Calculations on hafnium on the tin site (Hf_{Sn}) in TiSnSe4 (space group P-1) (1/4 substitution) with r2SCAN+D3(BJ) (remark: doubtful: the cells may differ in a second way, such as a distortion that only some of them made, so their differences needn't come from the stated change) yield an average DOS within approximately ±0.4 eV of the Fermi level of 0.230 states/eV per atom.
With MACE-MPA-0 (machine-learned potential), we obtain for Sr3Cu2O5 (space group Immm) an average volume per atom of 14.4 A^3/atom.
Calculations on the (101) surface plane of PtAu4 (space group I4/m) (6.9 Å thick) with HSE yield a calculated electronic band gap of 0.00 eV.
With r2SCAN+rVV10, we obtain for the (001) surface plane of Mo2IrNiGe2 (space group P-4m2) (18.9 Å thick) a surface energy γ of 1.72 J/m².
With rev-vdW-DF2, we obtain for Ta2GaC MAX phase (space group P63/mmc) an average DOS within approximately ±0.4 eV of the Fermi level of 0.360 states/eV per atom.
With WC, we obtain for the (110) surface of MgScHfFe (space group P4mm) (10.8 Å film) an E_vac − EF of 3.20 eV.
Calculations on Ti2Os3RuSi2 (space group Pn-3m) with optB86b-vdW (remark: doubtful: it includes the strain energy of another functional's geometry) yield a formation enthalpy of -0.69 eV/atom.
With LDA, we obtain for Mo2AsP (space group P-6m2) an average DOS within approximately ±0.4 eV of the Fermi level of 0.455 states/eV per atom.